Computed values

According to r2SCAN, a sheet of MoReSe4 has a density of states within about 0.2 eV of the Fermi level of 0.463 states/eV per atom.

According to PBE, ZrTi₂Sr₃O₉ (P4/mmm) has a hole mass (harmonic mean over directions) of 1.458 m_e.